Formula & Space group & Case & Method & Remark & Result \\
\hline
CdTi$_{4}$As$_{6}$O$_{24}$ & P-1, No. 2 & neutral vacancy on the O sublattice (V$_{\mathrm{O}}$) & r2SCAN meta-GGA & - & vacancy-induced change in total magnetic moment 0.00 Bohr magnetons \\
AuLa$_{2}$Sb$_{4}$ & P-4m2, No. 115 & - & DFT (PBEsol) & - & E$_{f}$ -0.84 eV/atom \\
Ca2HfZrO6 & P21/c & (001) surface, against: GaAs & r2SCAN meta-GGA & from the mean of two faces 1.4 eV apart; about 1.2 eV more on a face of like energy & semilocal ionisation potential IP = E$_{vac}$ − E$_{V}$ 5.66 eV; electron affinity χ from a semilocal functional 0.86 eV \\
ErAl3Ge3 & R-3 & (11-23) surface & r2SCAN meta-GGA & - & E$_{vac}$ − E$_{F}$ 3.93 eV \\
NiCo$_{2}$Sb$_{3}$ & P6$_{3}$/mcm, No. 193 & (11-20)-oriented surface & r2SCAN meta-GGA & on (11−20), nearest to Co & ΔE‡_diss(H$_{2}$S*, r²SCAN) 0.38 eV; DFT-r2SCAN transition-state energy for bond cleavage in H$_{2}$S -0.22 eV \\
Cu3MoAsSe3 & I-43m & - & r2SCAN meta-GGA & - & calculated min. direct gap 0.92 eV \\
Sn$_{3}$PbCs$_{8}$Te$_{12}$ & P2/m, No. 10 & - & HSE06+D3 & - & volume per atom 40.1 A^3/atom \\
RhAcAsO & P4/nmm, No. 129 & (102)-oriented surface & RPBE & - & RPBE adsorption energy of H 0.00 eV \\
Ni3Zr8N8S8 & R-3m & - & r2SCAN meta-GGA & - & E$_{f}$ -1.51 eV/atom \\
C$_{2}$O$_{7}$S & P2$_{1}$, No. 4 & (10-2)-oriented surface & r²SCAN+rVV10 & - & γ$_{surf}$ 0.11 J m⁻² \\
Ca3Ga2Te2O12 & P1 & - & r2SCAN meta-GGA & - & E$_{f}$ -2.11 eV/atom \\
SbAs$_{3}$O$_{9}$ & P2$_{1}$/c, No. 14 & (011)-oriented surface & r2SCAN meta-GGA & - & γ$_{surf}$ 0.28 J m⁻² \\
Hf$_{2}$B$_{2}$O$_{7}$ & P2$_{1}$/m, No. 11 & - & HSE06 hybrid DFT & - & calculated VBM–CBM gap 6.64 eV \\
CuAu-type BiNa & - & - & r2SCAN meta-GGA & - & volume per atom 28.2 A^3/atom \\
Zn$_{3}$Li$_{4}$S$_{5}$ & P-4m2, No. 115 & (101)-oriented surface & r2SCAN meta-GGA & - & γ$_{surf}$ 0.57 J m⁻² \\
Hf$_{3}$Sc$_{2}$C$_{4}$N & R-3m, No. 166 & - & r2SCAN meta-GGA & - & density 9.25 g/cm^3; E$_{coh}$ per atom 7.39 eV/atom; DOS at the Fermi level 0.267 per eV per atom \\
Sc$_{2}$Si$_{9}$C$_{9}$O$_{4}$ & P3m1, No. 156 & (0001)-oriented surface & r²SCAN+rVV10 & - & semilocal ionisation potential IP = E$_{vac}$ − E$_{V}$ 6.34 eV; electron affinity χ from a semilocal functional 5.37 eV \\
Co3NiIr2 & Pm & (010) surface, slab: large & r2SCAN meta-GGA & - & ΔE_H$_{2}$O* (r2SCAN) -0.45 eV; ΔE_NH$_{3}$* (r2SCAN) -1.05 eV; adsorption energy of H$_{2}$O relative to that of NH$_{3}$ at the r²SCAN level 0.60 eV \\
Ga$_{2}$Zr$_{6}$Sc$_{3}$Ge$_{6}$Te & P-4m2, No. 115 & - & r²SCAN+rVV10 & - & density 6.56 g/cm^3; E$_{compound}$ − E$_{competing}$ phases 33 meV per atom; E$_{coh}$ per atom 5.46 eV/atom; DOS at the Fermi level 0.40 per eV per atom \\
PoTe$_{2}$ & P-3m1, No. 164 & - & r²SCAN+D4 & - & density 7.17 g/cm^3; E$_{compound}$ − E$_{competing}$ phases -11 meV per atom \\
Nb$_{12}$N$_{13}$ & I-4m2, No. 119 & - & r2SCAN meta-GGA & - & shear modulus 213 GPa; elastic modulus (E) 526 GPa \\
Co$_{4}$Fe$_{3}$Mn & R-3m, No. 166 & - & r2SCAN meta-GGA & - & spin polarization P of the electric current (P < 0 for minority spin) 93 %; lowest intraband plasma frequency over all polarization directions 5.07 eV; maximum plasma frequency over all directions 5.46 eV; resistivity–mean free path product 16.3 10⁻¹⁶ Ω m²; ρλ along the best axis 15.1 10⁻¹⁶ Ω m²; ρλ figure of merit along the least favorable axis 17.0 10⁻¹⁶ Ω m² \\
Ta$_{5}$CuBiAg$_{5}$Cs$_{12}$Te$_{24}$ & F222, No. 22 & (021)-oriented surface & r²SCAN+rVV10 & - & γ$_{surf}$ 0.23 J m⁻² \\
BiHf$_{2}$ & I4/mmm, No. 139 & (001)-oriented surface & r²SCAN+rVV10 & - & E$_{vac}$ − E$_{F}$ 3.46 eV \\
Hf$_{3}$Sc$_{6}$Ag$_{2}$Sr$_{6}$Ba$_{6}$Li$_{4}$O$_{24}$Te$_{6}$ & F222, No. 22 & - & r2SCAN meta-GGA & - & E$_{f}$ -2.96 eV/atom \\
Ta$_{2}$Si$_{3}$As & P3$_{1}$12, No. 151 & - & r2SCAN meta-GGA & - & E$_{f}$ -0.33 eV/atom \\
Al$_{9}$Co$_{2}$Ba & P6/mmm, No. 191 & - & r2SCAN meta-GGA & - & shear modulus 70 GPa; elastic modulus (E) 167 GPa \\
Cu$_{15}$YSr$_{40}$O$_{64}$ & I-4m2, No. 119 & - & r²SCAN+U & - & magnetization M 0.00 μ_B/atom \\
Ga$_{4}$PtCs$_{6}$S$_{10}$ & Immm, No. 71 & - & r2SCAN meta-GGA & - & calculated min. direct gap 2.41 eV \\
DyGaO3 & Pnma & Mg on Ga's site & the study of a defect (r²SCAN, against HSE06's band edges, with one trapped carrier's self-interaction removed) & - & defect formation energy E$_{f}$ (E$_{F}$ at midgap, most favorable chemical potentials) -0.52 eV \\
β-NaFeO2-type zinc germanium nitride & - & - & r2SCAN meta-GGA & - & density 6.05 g/cm^3; E$_{compound}$ − E$_{competing}$ phases -231 meV per atom; E$_{coh}$ per atom 4.04 eV/atom \\
Au$_{3}$Mg & I4/mmm, No. 139 & - & r2SCAN meta-GGA & - & calculated VBM–CBM gap 0.00 eV \\